According to DD-PBE0 on HSE06 geometries, B on Al's site next to Zr on Al's site in wurtzite AlN in P63mc (charge 0, spin 1/2, about C1 symmetry) has a net spin on all the Al atoms of 0.18 electrons, a net spin on all the B atoms of 0.02 electrons, a net spin on all the N atoms of 0.24 electrons and a net spin on all the Zr atoms of 0.57 electrons.
At the HSE level, the Zr_Al-Y_Al complex in corundum (alumina) (charge -1, spin 1, about C1 symmetry) shows a net spin on all the Al atoms of 0.06 electrons, a net spin on all the O atoms of 0.53 electrons, a net spin on all the Y atoms of 0.31 electrons and a net spin on all the Zr atoms of 1.10 electrons.